AlVO4 in Cmcm was studied in r²SCAN, where its formation energy per atom equals -2.84 eV/atom. Nb6CO2 in P-31m was studied in r²SCAN, where its formation energy per atom equals -1.10 eV/atom. triclinic BiTaO4 was studied in HSE06, where its formation energy per atom equals -2.25 eV/atom. SrCrF8 in P2/m was studied in r2SCAN+rVV10, where its formation energy per atom equals -2.69 eV/atom. Within r²SCAN, spinel MgSc2Se4 is found to have a formation energy per atom of -1.83 eV/atom. stibnite Sb2S3 was studied in r2SCAN+D4, where its formation energy per atom equals -0.32 eV/atom. In the lab, it shows a formation enthalpy of -36 kcal/mol (298 K). PbCdP2Se6 in P21 was studied in r2SCANh, where its formation energy per atom equals -0.39 eV/atom. Hf9Zr in P-6m2 was studied in r²SCAN, where its formation energy per atom equals 0.00 eV/atom. Li2Ni3Si4 in P-3m1 was studied in r²SCAN, where its formation energy per atom equals -0.30 eV/atom. full-Heusler Fe2VSi was studied in r²SCAN, where its formation energy per atom equals -0.36 eV/atom. Within PBEsol, V3Si2 in P4/mbm is found to have a formation energy per atom of -0.55 eV/atom. Within r2SCAN+rVV10, Hg5Sn2F12 in P-1 is found to have a formation energy per atom of -2.04 eV/atom.